When a Hf atom (in C8H13HfO; bonded to O and 6 C, and to 2 O of the surface) of the adsorbed product of the step O-H* + Hf(MeCp)2Me(OMe) → O-Hf(MeCp)Me(OMe)* + MeCpH on hydroxyl-covered monoclinic HfO2(-111) with OH densities of 2.3 nm⁻² (terminal) and 2.3 nm⁻² (bridging) (coverage 0.76 per nm²) is calculated with HSE06 ΔSCF on r2SCAN+rVV10 geometries (remark: not checked against measurements; the product may have lower forms; less sure for a transition metal in a compound), the core-level Hf 4f7/2 binding-energy shift (relative to Hf bonded to O and 11 C in gaseous Hf(MeCp)2Me(OMe)) is 0.25 eV.